formula  symmetry  case  functional  remark  energy of formation [eV]
rhombohedral AlInCTe  R3m  neutral indium monovacancy, 28-atom cell, from the pure elements  vdW-DF2  doubtful: it includes the strain energy of another functional's geometry  -2.09
melilite-type ZnBa₂Ge₂O₇  -  neutral barium monovacancy, 24-atom cell, from the pure elements  SevenNet-0+D3(BJ) (machine-learned potential)  -  9.87